DFT results

* Ca5Se4Te (Immm): DFT-HSE06 aggregate shear-wave velocity V_S 2.883 km/s, Debye temperature from elastic wave velocities 314.9 K
* BeSiP₂ (No. 33): DFT-PBEsol aggregate shear-wave velocity V_S 5.262 km/s, Debye temperature from elastic wave velocities 680.7 K
* ordered MgSe₀.₅Te₀.₅ (No. 123): DFT-PBEsol aggregate shear-wave velocity V_S 2.852 km/s, Debye temperature from elastic wave velocities 330.1 K
* MgCdGe₂Bi₃As (No. 1): PET-OMat-S (machine-learned potential) aggregate shear-wave velocity V_S 1.387 km/s, Debye temperature from elastic wave velocities 144.3 K